DFT results

| Compound | Symmetry | Case | Theory | Remark | Energy of substitution [eV] |
|---|---|---|---|---|---|
| Mo1 S2 Se2 Ta1 | P-6m2 | Bi_Ta, substitution level 1/4 | MACE-MPA-0 (machine-learned potential) | doubtful: it includes the strain energy of another functional's geometry | 4.45 |
| monoclinic calcium carbide-II | - | P_C, substitution level 1/16 | RPBE | doubtful: it includes the strain energy of another functional's geometry | 1.32 |
| Al1 Ga1 In2 O6 | P-6m2 | Pb_In, substitution level 1/6 | GGA-PBE | - | 2.44 |
| tungsten | Im-3m | Fe_W, substitution level 1/32 | SCAN | doubtful: it includes the strain energy of another functional's geometry | 0.65 |
| Cd1 Pb1 Ti2 | Pmmm | Al_Cd, substitution level 1/8 | GGA-PBE | - | -0.52 |
| MgZnAl4S8 | I-4m2 | Ge substituting for Al, 1 in 8 | PET-OMat-S (machine-learned potential) | - | 2.62 |
| Al1 Li2 Pd1 | F-43m | Zn_Al, substitution level 1/8 | vdW-DF-cx | doubtful: it includes the strain energy of another functional's geometry | 0.30 |
| Ba1 O6 Sr1 Ti1 Zr1 | P42/m | Hf_Zr, substitution level 1/4 | r²SCAN | doubtful | -0.27 |
| hexagonal-diamond Ge | P63/mmc | Sn substituting for Ge, 1 in 36 | SevenNet-l3i5 (machine-learned potential) | - | 0.11 |
| Sb2S3 | R-3m | Cl substituting for S (3-fold site), 1 in 21 | PET-MAD-S 1.6 (machine-learned potential) | doubtful: it includes the strain energy of another functional's geometry | -0.66 |
| Mo4 S3 Se4 Te1 | Pm | As_Se (site 4 of 4), substitution level 1/8 | r2SCAN+rVV10 | doubtful: it includes the strain energy of another functional's geometry | 1.48 |
| Si4Ge3C | P-43m | B substituting for Ge, 1 in 12 | GGA-PBE | doubtful: it includes the strain energy of another functional's geometry | -0.03 |